HSE06 on r²SCAN geometries run on amorphous InGaZnO4 (cooled at 3 K/ps), hydroxyl's H at interstitial H (charge -1; with two electrons trapped on metals) (remark: such values missed their lab check, which had only other elements; a learned potential made the glass; some sites may ionize in a larger cell; some sites aren't minima in HSE06; most sites include a lasting rearrangement of the glass; most sites are probably less stable than at charge +1) finished: ²H quadrupole coupling e²qQ/h (C_Q), average magnitude over 28 sites = 0.237 MHz, unsigned quadrupolar coupling C_Q of the ²H nucleus, lowest value among 28 sites = 0.136 MHz, max abs(C_Q) for ²H over 28 sites = 0.313 MHz, 1σ scatter of absolute ²H C_Q values over 28 sites = 0.048 MHz, site-averaged ²H NMR quadrupolar coupling magnitude C_Q (3 sites whose oxygen is bonded to 1 gallium and 1 zinc neighbours) = 0.228 MHz, site-averaged ²H NMR quadrupolar coupling magnitude C_Q (3 sites whose oxygen is bonded to 2 indium and 1 zinc neighbours) = 0.225 MHz
LAK on r²SCAN geometries run on amorphous indium gallium zinc oxide with an atomic ratio of In:Ga:Zn = 1:1:4, hydroxyl's H at interstitial H (charge -1; with two electrons trapped on metals) (remark: such values missed their lab check, which had only other elements; a learned potential made the glass; most sites may ionize in a larger cell; some sites aren't minima in HSE06; some sites include a lasting rearrangement of the glass; most sites are probably less stable than at charge +1) finished: ²H quadrupole coupling e²qQ/h (C_Q), average magnitude over 16 sites = 0.241 MHz, unsigned quadrupolar coupling C_Q of the ²H nucleus, lowest value among 16 sites = 0.151 MHz, max abs(C_Q) for ²H over 16 sites = 0.295 MHz, 1σ scatter of absolute ²H C_Q values over 16 sites = 0.047 MHz
HSE06 on r²SCAN geometries run on amorphous indium gallium zinc oxide with an atomic ratio of In:Ga:Zn = 1:1:2, hydroxyl's H at interstitial H (charge -1; with two electrons trapped on metals) (remark: such values missed their lab check, which had only other elements; a learned potential made the glass; some sites may ionize in a larger cell; some sites aren't minima in HSE06; most sites include a lasting rearrangement of the glass; most sites are probably less stable than at charge +1) finished: ²H quadrupole coupling e²qQ/h (C_Q), average magnitude over 21 sites = 0.248 MHz, unsigned quadrupolar coupling C_Q of the ²H nucleus, lowest value among 21 sites = 0.128 MHz, max abs(C_Q) for ²H over 21 sites = 0.305 MHz, 1σ scatter of absolute ²H C_Q values over 21 sites = 0.050 MHz, size of the quadrupole coupling C_Q of ²H (mean over the 4 sites where its O is bonded to 1 In, 1 Ga and 1 Zn) = 0.216 MHz, site-averaged ²H NMR quadrupolar coupling magnitude C_Q (9 sites whose oxygen is bonded to 1 indium and 2 zinc neighbours) = 0.253 MHz
DFT-r2SCAN run on amorphous indium gallium zinc oxide with an atomic ratio of In:Ga:Zn = 1:2:1, H on metal at interstitial H (charge -1) (remark: such values missed their lab check, which had only other elements; a learned potential made the glass; most sites include a lasting rearrangement of the glass; most sites probably have a lower form) finished: ²H quadrupole coupling e²qQ/h (C_Q), average magnitude over 15 sites = 0.059 MHz, unsigned quadrupolar coupling C_Q of the ²H nucleus, lowest value among 15 sites = 0.031 MHz, max abs(C_Q) for ²H over 15 sites = 0.080 MHz, 1σ scatter of absolute ²H C_Q values over 15 sites = 0.014 MHz, size of the quadrupole coupling C_Q of ²H (mean over the 6 sites where it's bonded to 1 Ga and 1 Zn) = 0.062 MHz, size of the quadrupole coupling C_Q of ²H (mean over the 4 sites where it's bonded to 1 In and 1 Zn) = 0.053 MHz
DFT-r2SCAN run on amorphous indium gallium zinc oxide with an atomic ratio of In:Ga:Zn = 3:1:1, hydroxyl's H at an O vacancy holding two H (charge +2) (remark: such values missed their lab check, which had only other elements; a learned potential made the glass) finished: ²H quadrupole coupling e²qQ/h (C_Q), average magnitude over 4 sites = 0.238 MHz, unsigned quadrupolar coupling C_Q of the ²H nucleus, lowest value among 4 sites = 0.204 MHz, max abs(C_Q) for ²H over 4 sites = 0.276 MHz, 1σ scatter of absolute ²H C_Q values over 4 sites = 0.035 MHz
HSE06 on r²SCAN geometries run on non-crystalline Ga2O3, hydroxyl's H at interstitial H (charge +1) (remark: such values missed their lab check, which had only other elements; a learned potential made the glass; some sites include a lasting rearrangement of the glass) finished: ²H quadrupole coupling e²qQ/h (C_Q), average magnitude over 16 sites = 0.242 MHz, unsigned quadrupolar coupling C_Q of the ²H nucleus, lowest value among 16 sites = 0.173 MHz, max abs(C_Q) for ²H over 16 sites = 0.293 MHz, 1σ scatter of absolute ²H C_Q values over 16 sites = 0.045 MHz
LAK on r²SCAN geometries run on amorphous gallium zinc oxide with an atomic Ga:Zn ratio of 1:1, H on metal at interstitial H (charge -1) (remark: such values missed their lab check, which had only other elements; a learned potential made the glass; some sites include a lasting rearrangement of the glass; most sites probably have a lower form) finished: ²H quadrupole coupling e²qQ/h (C_Q), average magnitude over 8 sites = 0.059 MHz, unsigned quadrupolar coupling C_Q of the ²H nucleus, lowest value among 8 sites = 0.035 MHz, max abs(C_Q) for ²H over 8 sites = 0.083 MHz, 1σ scatter of absolute ²H C_Q values over 8 sites = 0.017 MHz
HSE06 on r²SCAN geometries run on amorphous In-Ga-Zn oxide (In:Ga:Zn = 3:2:1), H on metal at an O vacancy holding two H (charge 0) (remark: such values missed their lab check, which had only other elements; a learned potential made the glass) finished: ²H quadrupole coupling e²qQ/h (C_Q), average magnitude over 4 sites = 0.066 MHz, unsigned quadrupolar coupling C_Q of the ²H nucleus, lowest value among 4 sites = 0.057 MHz, max abs(C_Q) for ²H over 4 sites = 0.080 MHz, 1σ scatter of absolute ²H C_Q values over 4 sites = 0.010 MHz
LAK on r²SCAN geometries run on amorphous indium gallium zinc oxide with an atomic ratio of In:Ga:Zn = 4:2:3, H on metal at an O vacancy holding one H (charge -1; with two electrons trapped on metals) (remark: such values missed their lab check, which had only other elements; a learned potential made the glass; most sites may ionize in a larger cell; some sites include a lasting rearrangement of the glass; most sites are probably less stable than at charge +1) finished: ²H quadrupole coupling e²qQ/h (C_Q), average magnitude over 15 sites = 0.062 MHz, unsigned quadrupolar coupling C_Q of the ²H nucleus, lowest value among 15 sites = 0.027 MHz, max abs(C_Q) for ²H over 15 sites = 0.091 MHz, 1σ scatter of absolute ²H C_Q values over 15 sites = 0.018 MHz, size of the quadrupole coupling C_Q of ²H (mean over the 4 sites where it's bonded to 1 Ga and 1 Zn) = 0.073 MHz, size of the quadrupole coupling C_Q of ²H (mean over the 3 sites where it's bonded to 2 In) = 0.058 MHz
DFT-r2SCAN run on amorphous indium gallium zinc oxide with an atomic ratio of In:Ga:Zn = 2:1:3, hydroxyl's H at interstitial H (charge +1) (remark: such values missed their lab check, which had only other elements; a learned potential made the glass; some sites include a lasting rearrangement of the glass) finished: ²H quadrupole coupling e²qQ/h (C_Q), average magnitude over 8 sites = 0.215 MHz, unsigned quadrupolar coupling C_Q of the ²H nucleus, lowest value among 8 sites = 0.147 MHz, max abs(C_Q) for ²H over 8 sites = 0.281 MHz, 1σ scatter of absolute ²H C_Q values over 8 sites = 0.051 MHz
LAK on r²SCAN geometries run on amorphous indium gallium zinc oxide with an atomic ratio of In:Ga:Zn = 4:1:1, H on metal at an O vacancy holding one H (charge +1) (remark: such values missed their lab check, which had only other elements; a learned potential made the glass; some sites include a lasting rearrangement of the glass) finished: ²H quadrupole coupling e²qQ/h (C_Q), average magnitude over 12 sites = 0.044 MHz, unsigned quadrupolar coupling C_Q of the ²H nucleus, lowest value among 12 sites = 0.016 MHz, max abs(C_Q) for ²H over 12 sites = 0.080 MHz, 1σ scatter of absolute ²H C_Q values over 12 sites = 0.020 MHz
LAK on r²SCAN geometries run on amorphous gallium zinc oxide with an atomic Ga:Zn ratio of 5:1, hydroxyl's H at interstitial H (charge +1) (remark: such values missed their lab check, which had only other elements; a learned potential made the glass; some sites include a lasting rearrangement of the glass) finished: ²H quadrupole coupling e²qQ/h (C_Q), average magnitude over 8 sites = 0.235 MHz, unsigned quadrupolar coupling C_Q of the ²H nucleus, lowest value among 8 sites = 0.105 MHz, max abs(C_Q) for ²H over 8 sites = 0.295 MHz, 1σ scatter of absolute ²H C_Q values over 8 sites = 0.065 MHz
HSE06 on r²SCAN geometries run on amorphous indium gallium oxide with an atomic In:Ga ratio of 3:1, H on metal at an O vacancy holding one H (charge +1) (remark: such values missed their lab check, which had only other elements; a learned potential made the glass; some sites include a lasting rearrangement of the glass) finished: ²H quadrupole coupling e²qQ/h (C_Q), average magnitude over 12 sites = 0.054 MHz, unsigned quadrupolar coupling C_Q of the ²H nucleus, lowest value among 12 sites = 0.027 MHz, max abs(C_Q) for ²H over 12 sites = 0.074 MHz, 1σ scatter of absolute ²H C_Q values over 12 sites = 0.018 MHz, size of the quadrupole coupling C_Q of ²H (mean over the 3 sites where it's bonded to 3 In) = 0.031 MHz, size of the quadrupole coupling C_Q of ²H (mean over the 5 sites where it's bonded to 1 In and 1 Ga) = 0.064 MHz
DFT-r2SCAN run on amorphous In-Ga-Zn oxide (In:Ga:Zn = 2:1:1), hydroxyl's H at interstitial H (charge +1) (remark: such values missed their lab check, which had only other elements; a learned potential made the glass; some sites aren't minima in HSE06; some sites include a lasting rearrangement of the glass) finished: size of the quadrupole coupling C_Q of ²H (mean over the 4 sites where its O is bonded to 1 In, 1 Ga and 1 Zn) = 0.165 MHz
DFT-r2SCAN run on amorphous indium gallium zinc oxide with an atomic ratio of In:Ga:Zn = 10:1:1, H on metal at an O vacancy holding one H (charge -1; with two electrons trapped on metals) (remark: such values missed their lab check, which had only other elements; a learned potential made the glass; most sites may ionize in a larger cell; some sites include a lasting rearrangement of the glass; most sites are probably less stable than at charge +1) finished: ²H quadrupole coupling e²qQ/h (C_Q), average magnitude over 9 sites = 0.052 MHz, unsigned quadrupolar coupling C_Q of the ²H nucleus, lowest value among 9 sites = 0.036 MHz, max abs(C_Q) for ²H over 9 sites = 0.068 MHz, 1σ scatter of absolute ²H C_Q values over 9 sites = 0.012 MHz
DFT-r2SCAN run on amorphous indium gallium zinc oxide with an atomic ratio of In:Ga:Zn = 2:1:2, hydroxyl's H at interstitial H (charge +1) (remark: such values missed their lab check, which had only other elements; a learned potential made the glass; some sites aren't minima in HSE06; some sites include a lasting rearrangement of the glass) finished: ²H quadrupole coupling e²qQ/h (C_Q), average magnitude over 14 sites = 0.229 MHz, unsigned quadrupolar coupling C_Q of the ²H nucleus, lowest value among 14 sites = 0.149 MHz, max abs(C_Q) for ²H over 14 sites = 0.299 MHz, 1σ scatter of absolute ²H C_Q values over 14 sites = 0.040 MHz, site-averaged ²H NMR quadrupolar coupling magnitude C_Q (3 sites whose oxygen is bonded to 2 indium and 1 zinc neighbours) = 0.205 MHz, site-averaged ²H NMR quadrupolar coupling magnitude C_Q (3 sites whose oxygen is bonded to 1 indium and 1 zinc neighbours) = 0.231 MHz